amorphous HfO₂ surface bearing 6.7 OH groups per nm², reaction Hf(NMe2)4 → HfC8H24N4(H)* (in which the surface's O-H bond parts, with what it took from the surface in brackets; Hf(NMe2)4 = tetrakis(dimethylamido)hafnium) at a full inhibitor layer of (diethylamino)trimethylsilane (bound by SiMe3(NEt2) + H* → SiC3H9* + C4H11N; 2.5 per nm²), less one molecule per cell,, simulation cell cross-section 1.19 nm² by ωB97M-V//r2SCAN+rVV10 (remark: not checked against measurements; one patch of a glass that a learned potential made) => transition-state energy (relative to the separated reactants) -0.72 eV, activation barrier (from the adsorbed state) 0.43 eV, shift of the transition-state energy by the inhibitor (inhibited less uninhibited surface, each at its best site) 1.92 eV
bare (0001) face of ruthenium, bis(ethylcyclopentadienyl)ruthenium adsorbed on a full inhibitor layer of hexafluoroacetylacetone (enol) (bound by Hhfac → C5HO2F6* + ½ H2; 2.5 per nm²), less one molecule per cell,, simulation cell cross-section 1.57 nm² by rev-vdW-DF2//r2SCAN+rVV10 (remark: not checked against measurements) => molecular adsorption energy (negative if bound) -0.96 eV
amorphous InGaZnO₄ (a-InGaZnO₄), O atom (neighbours Ga at 1.84 Å (which has 5 O), In at 2.09 Å (5 O), In at 2.13 Å (6 O); 2.51 Å from the defect) at interstitial H (charge -1; as H on metal; nearest metals Ga at 1.8 Å, In at 2.0 Å, Ga at 2.9 Å, In at 2.9 Å and In at 3.0 Å) by DFT-r2SCAN (remark: such values missed their lab check; a learned potential made the glass; usually not the lowest form at this charge) => quadrupole coupling C_Q of ¹⁷O 3.07 MHz, field-gradient asymmetry η 0.81
hydroxylated α-cristobalite SiO₂(101) with 4.9 OH/nm² as single silanols, ordered monolayer of the silanetriol C12H12O3Si (O-H* + R-Si(OH)3 → O-Si(OH)2R* + H2O, R = biphenyl-4-yl), grafting density 2.45 molecules/nm², 1 per simulation cell by BEEF-vdW on rev-vdW-DF2 geometries (remark: not checked against measurements; the silanes aren't cross-linked) => reaction energy per molecule (from the uncoated surface and the gas, negative if favourable) -1.13 eV
Si(100) (2×1) surface with two H per dimer, one on each dimer atom, reaction Si-H* + Hf(NEtMe)4 → Si-NEtMe* + HfH(NEtMe)3 (ligand's swap with surface hydrogen), periodic surface cell, 1.18 nm² by rev-vdW-DF2//r2SCAN+rVV10 (remark: not checked against measurements) => overall barrier (largest rise from any state to a later one, desorption included) 1.20 eV
SiF adsorbed on Mo(111), cell cross-section 1.2 nm^2 by RPBE//rev-vdW-DF2 (remark: a forced packing, past saturation) => mean formation energy per adsorbate (13.3 per nm², against HF(g), SiH4(g) and H2(g)) -1.60 eV